polar Pca2₁ ZrO₂ containing Sr on 3.12% of cation sites together with compensating O-site vacancies on 1.56% of O sites, Zr₃₁SrO₆₃ SQS supercell, one configuration, matched to the polar phase's (001) plane at +3% biaxial strain, own lowest-energy orientation; r²SCAN+rVV10; mean Bader charge of Sr: 1.60 e; mean Bader charge of Zr: 2.69 e; mean Bader charge of O: -1.35 e
dried amorphous SiO₂ surface with strained, exposed Si and a free OH density of 1.4 nm⁻², C atom (in C3H8N; bonded to 3 H and N) of reacted Zr(NEtMe)4 (split into C9H24N3Zr (on O and Si) and C3H8N (on Si)), θ = 0.69 nm⁻²; r²SCAN ΔSCF on r²SCAN+rVV10 geometries (remark: not checked against measurements; one small patch, and a learned potential made the glass; the surface is metastable, as it has a lower form; other products may be lower); core-level C 1s binding-energy shift (relative to C bonded to 3 H and N in gaseous Zr(NEtMe)4): -0.52 eV; initial-state part of the C 1s shift (relative to C bonded to 3 H and N in gaseous Zr(NEtMe)4): -0.08 eV; final-state (screening) part of the C 1s shift (relative to C bonded to 3 H and N in gaseous Zr(NEtMe)4): -0.44 eV
amorphous InGaZnO4, O atom (bonded to 2 In, 1 Ga and 1 Zn at 1.86 to 2.59 Å), defect-free, quenched sample 7; r²SCAN with semicore states (remark: such values missed their lab check; a learned potential made the glass); quadrupole coupling C_Q of ¹⁷O: -2.27 MHz
one HF molecule on free-standing monolayer 1H-WSe2 with two Se vacancies, one in each face and as close as they can be; rev-vdW-DF2 on r²SCAN+rVV10 geometries (remark: r2SCAN+rVV10 missed its lab check on the few such cases measured; the molecule can also react with the sheet); adsorption energy (in its physisorption well, negative if bound): -0.310 eV
the reaction 2 Ru(acac)3(g) + 15 H2(g) + 3 SiH4(g) → Ru2Si3(s) + 15 C2H4(g) + 12 H2O(g), acac: acetylacetonate; ωB97M-V with measured sublimation enthalpies and rev-vdW-DF2's formation energy of the solid (remark: this method missed its lab check); reaction enthalpy at 298 K: -3.67 eV
a-InGaZnO (In:Ga:Zn = 1:2:1), Zn atom (bonded to 5 O; 3.44 Å from the defect) at an O vacancy (charge 0; the missing O was bonded to 2 Ga and 1 Zn; nearest metals Ga at 1.5 Å, Ga at 1.6 Å, Zn at 2.1 Å, Zn at 3.4 Å and Ga at 3.5 Å); LAK on r²SCAN geometries (remark: such values missed their lab check; a learned potential made the glass); quadrupole coupling C_Q of ⁶⁷Zn: 20.4 MHz
CrB-type SrGe (Cmcm), axes c < a < b; PBEsol + Boltzmann transport with electron-phonon scattering (remark: the same calculation in r2SCAN missed its lab check); phonon-limited resistivity at 295 K (along a): 39.0 μΩ cm; phonon-limited resistivity at 295 K (along b): 82.9 μΩ cm; phonon-limited resistivity at 295 K (along c): 21.3 μΩ cm; phonon-limited resistivity at 295 K (from the conductivity's mean over directions): 35.5 μΩ cm; electron mean free path at 295 K, as ρλ over the phonon-limited resistivity: 8.86 nm
bare Cu(111), reaction [C5HF6O2]* + Hf(NMe2)4 → NMe2* + [C5HF6O2]Hf(NMe2)3* (Hf(NMe2)4 = tetrakis(dimethylamido)hafnium) at a full inhibitor layer of hexafluoroacetylacetone (enol) (bound by Hhfac → C5HO2F6* + ½ H2; 2.7 per nm²), 1.48 nm² cell, gas at 10 Pa; transition-state theory on optB88-vdW//r²SCAN+rVV10 (remark: not checked against measurements; a surface atom is drawn up, over an unknown barrier; from a constrained structure, not a true saddle; the product can fall back, so it assumes a further step that takes 1 s; with estimated vibrations); log10 of the net rate per site in s⁻¹, ignoring competing reactions (150 °C): -16.2; log10 of the net rate per site in s⁻¹, ignoring competing reactions (250 °C): -16.7; log10 of the net rate per site in s⁻¹, ignoring competing reactions (350 °C): -16.9